Crystal  Symmetry  System  Functional  Density of states within about 0.4 eV of the Fermi energy [states/eV per atom]
AuCu₉Pt₂  P4/mmm  v_Cu⁰ (site 1 of 4), 48-atom cell  GGA-PBEsol  0.366
FeMn  P6̄m2  Cr_Fe, 1 in 18  HSE  0.789
Ag₅AuIn₂  Pbam  In_Ag⁰ (site 2 of 3), 32-atom cell  r²SCAN  0.283
TiAl3  P63/mmc  neutral Al vacancy, 48-atom cell  GGA-PBEsol  0.570